Calculated properties

## Ca2Pd4SnSi3 (P-4m2), As substituting for Sn, 1 in 4
HSE12 results
mean density of states in a window of roughly ±0.4 eV centred on E_F: 0.356 states/eV per atom

## In3Au8La3 (P-1), neutral Au monovacancy (VAu) (5-fold site), 28-atom simulation cell
v2-sregTM results
mean density of states in a window of roughly ±0.4 eV centred on E_F: 0.555 states/eV per atom

## α-V2Cu3O8
GGA-PBEsol results
mean density of states in a window of roughly ±0.4 eV centred on E_F: 0.319 states/eV per atom
spin polarization ratio near the Fermi energy: -37.36 %
max. atomic spin moment m_s: 0.505 Bohr magnetons

## IrO2 (P42/mnm), neutral O vacancy, 24-atom cell
GGA-PBEsol results
mean density of states in a window of roughly ±0.4 eV centred on E_F: 0.479 states/eV per atom